Computed values

## PdCrWMoN (Pmmm)
LDA results
remark: doubtful: it includes the strain energy of another functional's geometry
formation energy referenced to the P4/mmm phases of Mo2CrPdN and W2CrPdN: -24.73 meV per atom